Within DFT-r2SCAN, WCo<sub>3</sub> (I4/mmm, no. 139) is found to have a DOS(E<sub>F</sub>) of 0.57 per eV per atom. AgAlBrCl<sub>3</sub> (P1, no. 1) was studied in r2SCAN+rVV10, where its V/N equals 27.7 Å³ per atom. AgScSnS<sub>3</sub> (Cmcm, no. 63) was studied in r2SCAN + spin-orbit coupling, where its valence-band spin splitting equals 0.00 meV, its VB spin-splitting coefficient α equals 0.00 eV Å, its CB spin splitting equals 0.00 meV and its linear spin-splitting coefficient of the conduction band equals 0.00 eV Å. La3Mg7Pd4 (C2/m) was studied in DFT-r2SCAN, where its La 5d contribution to N(E<sub>F</sub>) in states per eV per La atom equals 1.20, its La 4f contribution to N(E<sub>F</sub>) in states per eV per La atom equals 0.12 and its Pd 4d contribution to N(E<sub>F</sub>) in states per eV per Pd atom equals 0.13. Ca<sub>3</sub>PdSn<sub>3</sub> (C2/m, no. 12) was studied in DFT-r2SCAN, where its electric field gradient (EFG) V<sub>zz</sub> at palladium nuclei equals 6.54 ×10²¹ V/m², its Pd-site field-gradient asymmetry parameter equals 0.23, its Pd quadrupolar coupling magnitude equals 104 MHz and its highest zero-field quadrupole resonance frequency of the Pd nuclei equals 31.0 MHz. Within DFT-r2SCAN, HfNiIrGa (F-43m, no. 216) is found to have a magnetization M of 0.00 μB per atom. Within r2SCAN shifted to the HSE06 gap, Pu<sub>2</sub>Br<sub>2</sub>F<sub>3</sub> (C2/m, no. 12) is found to have an index of refraction for b-polarized light (589 nm) of 1.94, a refractive index (589 nm, 20° from c) of 1.98 and a refractive index at 589 nm for light polarized at 47° to a of 2.59. Within DFT-HSE06, Rb<sub>3</sub>Pm<sub>3</sub>PaS<sub>8</sub> (R-3m, no. 166) (remark: 4f levels left out) is found to have a computed E<sub>gap</sub> of 1.71 eV. Within DFT-r2SCAN, RbGdO<sub>2</sub> (R-3m, no. 166) is found to have an average spin moment per Gd atom including induced moments of 7 μB. Within DFT-r2SCAN, inverse Heusler Mn<sub>2</sub>RhGa (F-43m, no. 216) is found to have an average QTAIM atomic volume of Mn of 11.8 Å³, an average QTAIM atomic volume of Rh of 18.5 Å³ and an average QTAIM atomic volume of Ga of 13.5 Å³. La<sub>2</sub>YCoSn (P4/mmm, no. 123) was studied in DFT-r2SCAN, where its formation enthalpy equals -0.44 eV/atom. Within DFT-HSE06, Sn<sub>2</sub>Se<sub>3</sub> (R-3m, no. 166) is found to have a computed electronic band gap E<sub>g</sub> with SOC included of 0.00 eV. Within DFT-r2SCAN, Mg<sub>3</sub>Zn<sub>3</sub>Al<sub>8</sub> (Immm, no. 71) is found to have a DOS(E<sub>F</sub>) of 0.31 per eV per atom. CuAuF<sub>6</sub> (P2<sub>1</sub>/c, no. 14) was studied in DFT-r2SCAN, where its formation enthalpy equals -1.36 eV/atom. Within DFT-r2SCAN, Ca<sub>3</sub>MgZn<sub>4</sub> (P4/mmm, no. 123) is found to have a V/N of 22.6 Å³ per atom. Cs<sub>2</sub>AmCl<sub>6</sub> (I4/mmm, no. 139) was studied in r2SCAN+rVV10, where its electric field gradient (EFG) V<sub>zz</sub> at cesium nuclei equals 0.65 ×10²¹ V/m², its Cs-site field-gradient asymmetry parameter equals 0.00, its Cs quadrupolar coupling magnitude equals 0.054 MHz and its highest zero-field quadrupole resonance frequency of the Cs nuclei equals 0.012 MHz.